First-principles data

| compound | space group | method | remark | result |
|---|---|---|---|---|
| TaNF | I4/mmm, #139 | r2SCAN | - | magnetic moment per atom 0.00 μ_B/atom |
| chalcopyrite LiInTe$_2$ | I$\bar{4}$2d, #122 | HSE06 | - | V/N 33.5 Å³ per atom |
| (NH$_4$)$_2$Se$_4$ | C2, #5 | r2SCAN+rVV10 | - | V/N 14.4 Å³ per atom |
| Cs$_3$BiCl$_6$ | R$\bar{3}$c, #167 | r2SCAN+rVV10 | - | E$_f$ -1.96 eV per atom |
| Ba2Cu2CoO2S2 | I4/mmm | r2SCAN | - | E$_f$ -1.54 eV per atom |
| Gd$_2$LuCoS$_6$ | P2$_1$/c, #14 | r2SCAN | the magnetic order is undecided | magnetic moment per atom 1.40 μ_B/atom |
| La$_3$W$_2$N$_7$ | Fmm2, #42 | PBE | - | magnetic moment per atom 0.00 μ_B/atom |
| W$_5$Os$_9$Ga$_2$B$_4$ | Cmmm, #65 | r2SCAN | - | magnetic moment per atom 0.00 μ_B/atom |